Calculated properties

Formula & Symmetry & System & Functional & Remark & Result \\
\hline
orthorhombic MnIrPtAu & No. 47 & - & PBEsol+DMFT & - & largest lasting moment of a d shell in the paramagnet 3.839 μB; largest instantaneous moment of a d shell 3.961 μB \\
orthorhombic NbPt2 & No. 71 & +2% uniaxial strain parallel to [010] & PBEsol+DMFT & - & largest lasting moment of a d shell in the paramagnet 0.070 μB; largest instantaneous moment of a d shell 1.720 μB; mass enhancement of the quasiparticles 1.060 \\
orthorhombic TaMoAs2 & No. 44 & (100) plane strained biaxially by +1% & PBEsol+DMFT & - & largest lasting moment of a d shell in the paramagnet 0.087 μB; largest instantaneous moment of a d shell 1.757 μB; mass enhancement of the quasiparticles 1.060 \\
orthorhombic TaMoIrPt & No. 47 & - & PBEsol+DMFT & - & largest lasting moment of a d shell in the paramagnet 0.145 μB; largest instantaneous moment of a d shell 1.750 μB; mass enhancement of the quasiparticles 1.084 \\
hexagonal VS & No. 187 & - & PBEsol+DMFT & - & largest lasting moment of a d shell in the paramagnet 0.301 μB; largest instantaneous moment of a d shell 1.903 μB; mass enhancement of the quasiparticles 1.346 \\
tetragonal IrNiCu & No. 107 & under 10 GPa pressure & PBEsol+DMFT & - & largest lasting moment of a d shell in the paramagnet 0.159 μB; largest instantaneous moment of a d shell 1.039 μB; mass enhancement of the quasiparticles 1.259 \\
trigonal ReFePd & No. 156 & - & PBEsol+DMFT & not the ground state & largest lasting moment of a d shell in the paramagnet 0.794 μB; largest instantaneous moment of a d shell 2.040 μB; mass enhancement of the quasiparticles 1.703 \\
tetragonal Ba2ZrTiN4 & No. 82 & same cell size and shape as Ba2HfZrN4 & PBEsol+DMFT & - & largest lasting moment of a d shell in the paramagnet 0.000 μB; largest instantaneous moment of a d shell 1.366 μB \\
orthorhombic Ca2CuO3 & No. 71 & (100) plane strained biaxially by -1% & PBEsol+DMFT & - & largest lasting moment of a d shell in the paramagnet 0.738 μB; largest instantaneous moment of a d shell 0.901 μB \\
tetragonal Mn2RuAl3 & No. 123 & - & PBEsol+DMFT & - & largest lasting moment of a d shell in the paramagnet 2.615 μB; largest instantaneous moment of a d shell 2.981 μB \\
L12 Pd3Sn & Pm-3m & +1% biaxial strain in the (110) plane & PBEsol+DMFT & - & largest lasting moment of a d shell in the paramagnet 0.000 μB; largest instantaneous moment of a d shell 0.674 μB; mass enhancement of the quasiparticles 1.027 \\
rhombohedral NiZrO3 & No. 148 & (10-10) plane strained biaxially by +0.5% & PBEsol+DMFT & - & largest lasting moment of a d shell in the paramagnet 1.884 μB; largest instantaneous moment of a d shell 1.918 μB \\
trigonal Mn2NiPt9 & No. 164 & (0001) plane strained biaxially by +0.8% & PBEsol+DMFT & - & largest lasting moment of a d shell in the paramagnet 3.916 μB; largest instantaneous moment of a d shell 4.028 μB \\
B2 NiAl & - & -2% uniaxial strain parallel to [110] & PBEsol+DMFT & - & largest lasting moment of a d shell in the paramagnet 0.041 μB; largest instantaneous moment of a d shell 0.928 μB; mass enhancement of the quasiparticles 1.152 \\
tetragonal SrTiGe & No. 129 & same cell size and shape as SrMnGe & PBEsol+DMFT & - & largest lasting moment of a d shell in the paramagnet 0.492 μB; largest instantaneous moment of a d shell 1.702 μB; mass enhancement of the quasiparticles 1.367 \\
cubic MgTaRu2 & No. 225 & - & PBEsol+DMFT & - & largest lasting moment of a d shell in the paramagnet 0.073 μB; largest instantaneous moment of a d shell 1.419 μB; mass enhancement of the quasiparticles 1.099 \\
cubic BaFeO3 & Pm-3m & +1.2% biaxial strain in the (111) plane & PBEsol+DMFT & - & largest lasting moment of a d shell in the paramagnet 3.834 μB; largest instantaneous moment of a d shell 3.987 μB \\
tetragonal LaTi2Si2N & No. 139 & same cell size and shape as LaRu2Si2N & PBEsol+DMFT & - & largest lasting moment of a d shell in the paramagnet 0.297 μB; largest instantaneous moment of a d shell 1.677 μB; mass enhancement of the quasiparticles 1.228 \\
hexagonal VIrGa & No. 189 & - & PBEsol+DMFT & - & largest lasting moment of a d shell in the paramagnet 0.312 μB; largest instantaneous moment of a d shell 1.901 μB; mass enhancement of the quasiparticles 1.291 \\
monoclinic CoNi3Al2 & No. 10 & - & PBEsol+DMFT & - & largest lasting moment of a d shell in the paramagnet 1.054 μB; largest instantaneous moment of a d shell 1.656 μB; mass enhancement of the quasiparticles 2.359 \\
cubic Au3NbTe4 & No. 215 & - & PBEsol+DMFT & - & largest lasting moment of a d shell in the paramagnet 0.049 μB; largest instantaneous moment of a d shell 1.745 μB \\
orthorhombic CdVAlO4 & No. 74 & - & PBEsol+DMFT & - & largest lasting moment of a d shell in the paramagnet 1.969 μB; largest instantaneous moment of a d shell 2.155 μB \\
orthorhombic RhPt5 & No. 65 & - & PBEsol+DMFT & - & largest lasting moment of a d shell in the paramagnet 0.295 μB; largest instantaneous moment of a d shell 1.306 μB; mass enhancement of the quasiparticles 1.084 \\
MoS2 & R-3m & - & PBEsol+DMFT & - & largest lasting moment of a d shell in the paramagnet 0.106 μB; largest instantaneous moment of a d shell 1.765 μB; mass enhancement of the quasiparticles 1.090 \\